CsCl-type RhIn, cadmium substitutional on rhodium, substitution level 1/16 by optPBE-vdW (remark: doubtful: it includes the strain energy of another functional's geometry) -> substitution energy 1.89 eV
tetragonal Au₂Cu (space group I4/mmm), silver substitutional on gold, substitution level 1/18 by r2SCAN meta-GGA -> substitution energy 0.03 eV
cubic MgCu₅ (space group F4̄3m), lead substitutional on magnesium, substitution level 1/4 by GGA-PBEsol -> substitution energy 1.04 eV
PtSSe, I substituting for Se in a sheet, 1 in 12 by GGA-PBEsol -> substitution energy 1.07 eV
orthorhombic Ba₂SeTe (space group Pmmn), chlorine substitutional on selenium, substitution level 1/8 by HSE06 hybrid DFT (remark: doubtful: it includes the strain energy of another functional's geometry) -> substitution energy 0.33 eV
Rh2CuAl (space group Fm-3m), Mn substituting for Cu, 1 in 8 by HSE06 hybrid DFT -> substitution energy -1.41 eV
trigonal SrAuSi (space group P3̄m1), calcium substitutional on strontium, substitution level 1/18 by MACE-MPA-0 (machine-learned potential) -> substitution energy 0.05 eV
Ba2BiTaO6 (space group C2/m), Mg substituting for Bi, 1 in 4 by HSE06 hybrid DFT (remark: doubtful: it includes the strain energy of another functional's geometry) -> substitution energy -2.54 eV
cubic MgLaCuGa (space group F4̄3m), indium substitutional on magnesium, substitution level 1/8 by r2SCAN meta-GGA -> substitution energy -0.21 eV
triclinic InGa₃Al₂As₆ (space group P1), germanium substitutional on arsenic (site 6 of 6), substitution level 1/12 by GGA-PBEsol -> substitution energy 1.51 eV
rhombohedral barium bismuth oxide, rhenium substitutional on bismuth (site 1 of 2), substitution level 1/6 by optB88-vdW (remark: doubtful: it includes the strain energy of another functional's geometry) -> substitution energy -3.67 eV
A15 Mo₃Sn, beryllium substitutional on tin, substitution level 1/8 by MACE-MPA-0 (machine-learned potential) -> substitution energy -0.01 eV
triclinic GaAl₂PSb₂ (space group P1), germanium substitutional on antimony (site 2 of 4), substitution level 1/8 by PBEsol+D3 (remark: doubtful: it includes the strain energy of another functional's geometry) -> substitution energy 0.55 eV
Mg3Cd3S4Te2 (space group P3m1), Br substituting for Te (next to 3 Cd and 1 Mg), 1 in 8 by r²SCAN+D3(BJ) (remark: doubtful) -> substitution energy -0.02 eV
orthorhombic HfPdSb (space group Pnma), bismuth substitutional on antimony, substitution level 1/8 by GGA-PBEsol -> substitution energy 1.03 eV
tetragonal ZrWO₄ (space group I4₁/amd), tantalum substitutional on zirconium, substitution level 1/4 by GGA-PBEsol -> substitution energy 3.00 eV
orthorhombic MnAlF₅ (space group Cmcm), copper substitutional on manganese, substitution level 1/6 by GGA-PBEsol -> substitution energy 2.30 eV
hexagonal Nb₃V₂N₅ (space group P6̄m2), arsenic substitutional on nitrogen (next to 3 Nb and 3 V), substitution level 1/20 by rev-vdW-DF2 (remark: doubtful: it includes the strain energy of another functional's geometry) -> substitution energy 5.02 eV
rhombohedral palladium monotelluride (PdTe) (space group R3̄m), arsenic substitutional on tellurium, substitution level 1/14 by PET-MAD-S 1.6 (machine-learned potential) (remark: doubtful: it includes the strain energy of another functional's geometry) -> substitution energy 0.47 eV
tetragonal CaAg₅F₈ (space group I4̄), copper substitutional on silver (4-fold site), substitution level 1/10 by HSE06 hybrid DFT (remark: doubtful: the cells may be in different spin or electronic states, so their differences needn't come from the stated change) -> substitution energy -3.08 eV
aluminium antimonide (AlSb), lead substitutional on aluminum, substitution level 1/27 by r²SCAN+rVV10 -> substitution energy 1.41 eV
tetragonal CaNi₂Cu₄ (space group I4/mmm), aluminum substitutional on nickel, substitution level 1/8 by r2SCAN meta-GGA -> substitution energy -1.25 eV
trigonal Sr₃ScTi₂O₉ (space group P3̄m1), nitrogen substitutional on oxygen (next to 2 Ti), substitution level 1/18 by HSE06 hybrid DFT (remark: doubtful: the cell isn't fully relaxed) -> substitution energy 4.55 eV
tetragonal La₅Cu₂Bi (space group I4/mcm), calcium substitutional on lanthanum (12-fold site), substitution level 1/20 by GGA-PBEsol (remark: doubtful: the cells may differ in a second way, such as a distortion that only some of them made, so their differences needn't come from the stated change) -> substitution energy -0.05 eV
monoclinic Cs₂Tl₃Br₅ (space group C2/m), lead substitutional on thallium (6-fold site), substitution level 1/9 by HSE06 hybrid DFT (remark: doubtful: it includes the strain energy of another functional's geometry) -> substitution energy 1.86 eV
tetragonal Ni₂AuIn (space group P4/mmm), copper substitutional on gold, substitution level 1/8 by SevenNet-0 (machine-learned potential) (remark: doubtful: it relaxed to a cell whose proportions differ from the given one's by over 8%) -> substitution energy 0.14 eV
Ti10Sn7 (space group P-31m), Mo substituting for Ti (14-fold site), 1 in 20 by optB88-vdW (remark: doubtful: it includes the strain energy of another functional's geometry) -> substitution energy 0.70 eV
tetragonal dizirconium silicide (Zr₂Si) (space group I4/mcm), titanium substitutional on zirconium, substitution level 1/16 by PET-OMAD-S (machine-learned potential) -> substitution energy 0.37 eV
high-pressure uranic oxide, hydrogen substitutional on oxygen (site 1 of 3), substitution level 1/24 by GAM (remark: doubtful: it includes the strain energy of another functional's geometry) -> substitution energy 3.13 eV
stishovite (silicon(IV) oxide) (space group P4₂/mnm), lead substitutional on silicon, substitution level 1/16 by r2SCAN meta-GGA -> substitution energy 9.08 eV
cubic La₃Au₃Sb₄ (space group I4̄3d), zinc substitutional on gold, substitution level 1/12 by SevenNet-0 (machine-learned potential) -> substitution energy 0.58 eV
YSc2In3N6 (space group Pmm2), Cd substituting for In (site 1 of 3), 1 in 6 by optB88-vdW (remark: doubtful: it includes the strain energy of another functional's geometry) -> substitution energy 1.48 eV